crystal; symmetry; theory; result
BaHg₂(AsO₄)₂; P2₁/c; HSE06; computed direct band gap 3.29 eV
BaLaV₂O₆; P2; r²SCAN+U; computed direct band gap 0.90 eV
Cu4ZnS3; C2; r²SCANh; "computed direct band gap 1.41 eV; density 5.38 g/cc; energy above the convex hull of competing phases 44 meV atom⁻¹"
Rb₂RuO₄; Pnma; HSE06; computed direct band gap 2.69 eV